First-principles data

r2SCAN gives sodium manganese vanadium selenide (Na2MnV2Se6) [C2/m, monoclinic] a plasma frequency of 0.26 eV, a rms Fermi velocity of 0.91 ×10⁵ m/s, a resistivity times mean free path of 715 ×10⁻¹⁶ Ω m², a lowest plasma frequency of 0.20 eV, a highest plasma frequency of 0.30 eV and a resistivity times mean free path along best axis of 555 ×10⁻¹⁶ Ω m².

r2SCAN predicts that intermetallic Ca2Pd2Ag [C2/c, monoclinic] has a plasma frequency of 4.03 eV, a rms Fermi velocity of 6.85 ×10⁵ m/s, a resistivity times mean free path of 21.4 ×10⁻¹⁶ Ω m², a lowest plasma frequency of 3.62 eV, a highest plasma frequency of 4.39 eV and a resistivity times mean free path along best axis of 18.3 ×10⁻¹⁶ Ω m².

r2SCAN gives intermetallic Mg2Ag5Ga2 [C2/c, monoclinic] a plasma frequency of 5.06 eV, a rms Fermi velocity of 7.92 ×10⁵ m/s, a resistivity times mean free path of 16.4 ×10⁻¹⁶ Ω m², a lowest plasma frequency of 4.76 eV, a highest plasma frequency of 5.37 eV and a resistivity times mean free path along best axis of 14.6 ×10⁻¹⁶ Ω m².

r2SCAN gives intermetallic CaSc4Pd5 [P4/mmm, tetragonal] a plasma frequency of 5.14 eV, a rms Fermi velocity of 5.99 ×10⁵ m/s, a resistivity times mean free path of 11.8 ×10⁻¹⁶ Ω m², a lowest plasma frequency of 3.75 eV, a highest plasma frequency of 5.71 eV and a resistivity times mean free path along best axis of 9.81 ×10⁻¹⁶ Ω m².

r2SCAN predicts that intermetallic Mg5InAl2 [I4/mcm, tetragonal] has a plasma frequency of 5.41 eV, a rms Fermi velocity of 8.28 ×10⁵ m/s, a resistivity times mean free path of 14.8 ×10⁻¹⁶ Ω m², a lowest plasma frequency of 5.31 eV, a highest plasma frequency of 5.60 eV and a resistivity times mean free path along best axis of 14.8 ×10⁻¹⁶ Ω m².

r2SCAN predicts that C3Nb4P3Ti2 [C2/c, monoclinic] has a plasma frequency of 3.54 eV, a rms Fermi velocity of 5.12 ×10⁵ m/s, a resistivity times mean free path of 20.8 ×10⁻¹⁶ Ω m², a lowest plasma frequency of 3.48 eV, a highest plasma frequency of 3.65 eV and a resistivity times mean free path along best axis of 20.6 ×10⁻¹⁶ Ω m².

r²SCAN+rVV10 gives La8PSe4S3 [R-3m] a plasma frequency of 3.49 eV, a rms Fermi velocity of 5.16 ×10⁵ m/s, a resistivity times mean free path of 21.9 ×10⁻¹⁶ Ω m², a lowest plasma frequency of 2.87 eV, a highest plasma frequency of 3.77 eV and a resistivity times mean free path along best axis of 19.3 ×10⁻¹⁶ Ω m².

r2SCAN predicts that intermetallic Ca2Zn3Al6 [P-62m, hexagonal] has a plasma frequency of 3.77 eV, a rms Fermi velocity of 5.96 ×10⁵ m/s, a resistivity times mean free path of 22.3 ×10⁻¹⁶ Ω m², a lowest plasma frequency of 3.35 eV, a highest plasma frequency of 4.51 eV and a resistivity times mean free path along best axis of 15.3 ×10⁻¹⁶ Ω m².